Relaxed structures from a DFT study of Au on Si's site next to interstitial Cr in Si (Fd-3m)

They can include metastable forms, forms that only their symmetry keeps from distorting, and reference structures, such as a clean host or a free molecule. Many lattices were held, and may come from another functional. Learned potentials proposed many of the starting structures, and made any amorphous part.

A supercell with the defect (1 Au, 1 Cr and 215 Si atoms, charge -1, net moment 4 μB), relaxed in HSE06:
217
Lattice="16.3327 0 0 0 0 16.3327 0 -16.3327 0" pbc="T T T"
Si 8.883 -2.003 0.641
Si 0.696 -15.661 0.69
Si 6.163 -15.615 0.65
Si 11.571 -15.647 0.675
Si 3.412 -12.94 0.69
Si 8.853 -12.926 0.675
Si 14.297 -12.933 0.681
Si 0.68 -10.212 0.682
Si 6.126 -10.212 0.679
Si 11.574 -10.209 0.679
Si 3.405 -7.495 0.67
Si 8.851 -7.492 0.677
Si 14.288 -7.483 0.681
Si 0.668 -4.757 0.667
Si 6.117 -4.782 0.677
Si 11.558 -4.755 0.688
Si 3.441 -2.066 0.722
Si 14.291 -2.04 0.683
Si 7.583 -0.59 1.942
Si 4.774 -14.308 2.045
Si 10.24 -14.257 2.041
Si 15.658 -14.296 2.042
Si 2.041 -11.574 2.04
Si 7.487 -11.572 2.041
Si 12.943 -11.562 2.039
Si 4.762 -8.853 2.04
Si 10.212 -8.85 2.039
Si 15.635 -8.862 2.038
Si 1.961 -6.196 2.006
Si 7.491 -6.131 2.031
Si 12.926 -6.12 2.04
Si 10.184 -3.392 2.036
Si 15.655 -3.399 2.045
Si 12.925 -0.68 2.04
Si 4.788 -3.466 2.064
Si 2.075 -0.675 2.054
Si 3.34 -4.861 3.303
Au 6.209 -1.882 3.295
Si 14.291 -15.657 3.402
Si 3.402 -15.638 3.441
Si 8.874 -15.614 3.363
Si 0.666 -12.918 3.406
Si 6.125 -12.936 3.402
Si 11.591 -12.911 3.398
Si 3.401 -10.214 3.403
Si 8.849 -10.212 3.401
Si 14.283 -10.207 3.404
Si 0.644 -7.521 3.413
Si 6.135 -7.495 3.392
Si 11.57 -7.489 3.403
Si 8.831 -4.769 3.407
Si 14.287 -4.76 3.403
Si 0.697 -2.036 3.397
Si 11.556 -2.041 3.399
Si 10.178 -0.68 4.745
Si 2.029 -14.269 4.76
Si 7.484 -14.307 4.755
Si 12.925 -14.297 4.761
Si 4.764 -11.573 4.763
Si 10.21 -11.572 4.763
Si 15.639 -11.563 4.765
Si 2.037 -8.857 4.765
Si 7.487 -8.853 4.765
Si 12.929 -8.845 4.763
Si 4.766 -6.156 4.759
Si 10.208 -6.124 4.754
Si 15.647 -6.121 4.765
Si 7.443 -3.458 4.755
Si 2.051 -3.398 4.766
Cr 4.76 -3.442 4.778
Si 12.922 -3.398 4.76
Si 15.656 -0.684 4.763
Si 4.753 -0.642 4.798
Si 11.552 -15.665 6.113
Si 0.667 -15.635 6.122
Si 6.091 -15.625 6.141
Si 3.396 -12.924 6.131
Si 8.839 -12.939 6.115
Si 14.28 -12.931 6.125
Si 0.672 -10.21 6.13
Si 6.125 -10.214 6.126
Si 11.568 -10.209 6.124
Si 3.4 -7.497 6.128
Si 8.856 -7.495 6.121
Si 14.284 -7.481 6.127
Si 0.69 -4.764 6.124
Si 11.558 -4.76 6.121
Si 8.797 -2.058 6.089
Si 14.288 -2.042 6.122
Si 6.219 -4.864 6.199
Si 3.339 -1.927 6.197
Si 4.766 -14.262 7.505
Si 10.204 -14.294 7.479
Si 15.64 -14.285 7.487
Si 2.035 -11.566 7.49
Si 7.488 -11.573 7.486
Si 12.926 -11.568 7.485
Si 4.762 -8.858 7.49
Si 10.212 -8.851 7.487
Si 15.647 -8.843 7.486
Si 2.043 -6.129 7.486
Si 12.921 -6.119 7.484
Si 4.761 -3.397 7.487
Si 10.188 -3.389 7.466
Si 15.65 -3.403 7.482
Si 7.474 -0.669 7.463
Si 12.923 -0.68 7.481
Si 7.52 -6.201 7.569
Si 1.968 -0.641 7.557
Si 8.841 -15.658 8.837
Si 14.284 -15.654 8.846
Si 0.677 -12.933 8.85
Si 11.565 -12.933 8.842
Si 8.846 -10.211 8.846
Si 14.289 -10.209 8.847
Si 0.678 -7.486 8.849
Si 11.568 -7.486 8.847
Si 3.403 -4.765 8.842
Si 14.288 -4.764 8.844
Si 6.131 -2.035 8.837
Si 11.56 -2.044 8.839
Si 3.404 -15.635 8.86
Si 6.122 -12.914 8.866
Si 3.397 -10.211 8.855
Si 6.112 -7.523 8.886
Si 8.858 -4.757 8.858
Si 0.647 -2.048 8.879
Si 2.039 -14.286 10.219
Si 7.485 -14.293 10.205
Si 12.928 -14.29 10.206
Si 4.762 -11.562 10.222
Si 10.209 -11.571 10.205
Si 15.651 -11.569 10.209
Si 7.489 -8.864 10.225
Si 2.04 -8.844 10.212
Si 12.93 -8.847 10.208
Si 4.762 -6.123 10.215
Si 10.215 -6.124 10.213
Si 15.651 -6.122 10.207
Si 2.043 -3.403 10.211
Si 7.483 -3.4 10.207
Si 12.927 -3.401 10.204
Si 4.763 -0.683 10.206
Si 10.205 -0.679 10.204
Si 15.637 -0.677 10.223
Si 0.68 -15.654 11.576
Si 6.126 -15.656 11.57
Si 11.57 -15.653 11.565
Si 3.402 -12.932 11.579
Si 8.848 -12.932 11.564
Si 14.29 -12.931 11.57
Si 0.68 -10.209 11.571
Si 6.123 -10.209 11.576
Si 11.568 -10.208 11.568
Si 3.399 -7.484 11.576
Si 8.847 -7.484 11.571
Si 14.291 -7.486 11.569
Si 0.68 -4.765 11.571
Si 6.125 -4.761 11.573
Si 11.571 -4.762 11.571
Si 3.404 -2.042 11.573
Si 8.846 -2.04 11.57
Si 14.288 -2.043 11.57
Si 4.765 -14.296 12.935
Si 10.21 -14.29 12.925
Si 15.655 -14.29 12.933
Si 2.042 -11.569 12.934
Si 7.489 -11.562 12.919
Si 12.93 -11.569 12.93
Si 4.763 -8.85 12.929
Si 10.21 -8.844 12.929
Si 15.652 -8.847 12.93
Si 2.04 -6.12 12.936
Si 7.488 -6.122 12.933
Si 12.93 -6.123 12.929
Si 4.767 -3.399 12.937
Si 10.21 -3.401 12.931
Si 15.653 -3.401 12.932
Si 2.045 -0.68 12.937
Si 7.487 -0.68 12.935
Si 12.943 -0.677 12.919
Si 3.414 -15.665 14.307
Si 14.297 -15.653 14.293
Si 8.853 -15.647 14.288
Si 0.685 -12.934 14.296
Si 6.129 -12.911 14.27
Si 11.57 -12.932 14.291
Si 3.403 -10.211 14.293
Si 8.849 -10.209 14.287
Si 14.292 -10.209 14.292
Si 0.679 -7.487 14.292
Si 6.125 -7.495 14.283
Si 11.569 -7.483 14.291
Si 3.404 -4.762 14.297
Si 8.841 -4.755 14.299
Si 14.287 -4.763 14.29
Si 0.685 -2.045 14.298
Si 6.128 -2.042 14.302
Si 11.593 -2.037 14.268
Si 7.487 -14.258 15.62
Si 10.211 -11.565 15.649
Si 2.039 -8.852 15.649
Si 7.488 -8.851 15.648
Si 4.771 -6.134 15.64
Si 15.645 -6.124 15.645
Si 10.245 -0.682 15.615
Si 2.049 -14.295 15.657
Si 12.936 -14.291 15.651
Si 4.764 -11.573 15.651
Si 15.655 -11.571 15.652
Si 12.931 -8.844 15.651
Si 10.208 -6.121 15.652
Si 2.059 -3.391 15.667
Si 7.491 -3.394 15.671
Si 12.929 -3.401 15.652
Si 4.782 -0.682 15.679
Si 15.659 -0.68 15.657
